Crystal & System & Method & Remark & Result \\
\hline
diamond (Fd-3m) with B on 3.12% of the C sites (5.5×10²¹ cm⁻³) & periodic array of neutral dopants, at the undoped r2SCAN lattice, no spin-orbit coupling & LAK on r²SCAN geometries & not checked against measurements & v$_{doped}$/v$_{undoped}$ (band velocity at the Fermi surface, supercell folding corrected) 0.97; retained spectral weight (unfolded band, Fermi surface) 84 %; B character of the band at the Fermi surface 8.5 %; contribution of the replaced host atom to the band at the Fermi surface before doping 3.1 % \\
Cl-doped cubic ZnS (F-43m) with 3.12% of the S sites substituted (8.0×10²⁰ cm⁻³) & periodic dopants in the neutral charge state, lattice vectors of the r2SCAN-relaxed undoped host, spin-orbit effects omitted & r2SCAN & not checked against measurements & v$_{doped}$/v$_{undoped}$ (band velocity at the Fermi surface, supercell folding corrected) 0.97; retained spectral weight (unfolded band, Fermi surface) 93 %; Cl character of the band at the Fermi surface 3.2 %; contribution of the replaced host atom to the band at the Fermi surface before doping 1.7 % \\
Tl-doped InP (F-43m, 6.1×10²⁰ cm⁻³, 3.12% of In sites substituted) & periodic dopant array, charge state q = 0, cell fixed to the undoped r2SCAN+rVV10 lattice, no SOC & r2SCAN & not checked against measurements & conduction band velocity normalized to the undoped band's at the level one electron per dopant would reach (corrected for the dopant array's band folding) 0.97; unfolded conduction-band spectral weight at the Fermi level expected for one electron per dopant 97 %; relative Tl weight in conduction-band states at the one-electron-per-dopant filling level 5.3 %; fraction of the conduction band on the replaced host atom prior to doping, at the filling level for one electron per dopant 1.9 % \\
C-doped AlP (F-43m, 7.6×10²⁰ cm⁻³, 3.12% of P sites substituted) & periodic dopants in the neutral charge state, lattice vectors of the r2SCAN-relaxed undoped host, spin-orbit effects omitted & HSE06 on r²SCAN geometries & not checked against measurements & v$_{doped}$/v$_{undoped}$ (band velocity at the Fermi surface, supercell folding corrected) 0.99; retained spectral weight (unfolded band, Fermi surface) 97 %; C character of the band at the Fermi surface 1.8 %; contribution of the replaced host atom to the band at the Fermi surface before doping 2.6 % \\
4H-SiC (space group P6₃mc) in which Be replaces 6.25% of the C atoms (3.0×10²¹ cm⁻³) & neutral dopants periodically arranged on quasi-cubic sites (4 Si neighbors, symmetry 3m), undoped lattice constants from r2SCAN, SOC omitted & LAK on r²SCAN geometries & not checked against measurements; another form is close in energy, and other methods may prefer it & band velocity ratio to the undoped crystal, valence band, unfolded from the dopant superlattice, at the one-hole-per-dopant level 0.79; Bloch character retained by the unfolded valence band at the energy to which one hole per dopant would empty it 61 %; Be contribution to the valence band at the one-hole-per-dopant level 0.5 %; undoped valence-band weight on the to-be-substituted atom at E$_{F}$ for a hole density equal to the dopant density 4.3 % \\
3C-SiC (F-43m) with V on 1.56% of the Si sites (7.6×10²⁰ cm⁻³) & periodic array of neutral dopants, at the undoped r2SCAN lattice, site symmetry -42m, no spin-orbit coupling & r2SCAN & not checked against measurements; another form is close in energy, and other methods may prefer it & conduction band velocity normalized to the undoped band's at the level one electron per dopant would reach (corrected for the dopant array's band folding) 0.89; unfolded conduction-band spectral weight at the Fermi level expected for one electron per dopant 88 %; relative V weight in conduction-band states at the one-electron-per-dopant filling level 12 %; fraction of the conduction band on the replaced host atom prior to doping, at the filling level for one electron per dopant 1.1 % \\
InGaZnO4 (R3m) with Sn on 4% of the Zn sites (4.9×10²⁰ cm⁻³) & crystal with Ga and Zn in separate layers, periodic array of neutral dopants, at the undoped r2SCAN lattice, no spin-orbit coupling & LAK on r²SCAN geometries & not checked against measurements; the mass is rough, as the band is strongly mixed & v$_{doped}$/v$_{undoped}$ (band velocity at the Fermi surface, supercell folding corrected) 1.15 \\
Se_N-doped cubic BN (F-43m) at 6.25% N-site occupancy (5.3×10^21 cm^-3) & periodic dopants in the neutral charge state, lattice vectors of the r2SCAN-relaxed undoped host, spin-orbit effects omitted & LAK on r²SCAN geometries & not checked against measurements & v$_{doped}$/v$_{undoped}$ (band velocity at the Fermi surface, supercell folding corrected) 1; retained spectral weight (unfolded band, Fermi surface) 83 %; Se character of the band at the Fermi surface 11 %; contribution of the replaced host atom to the band at the Fermi surface before doping 2.0 % \\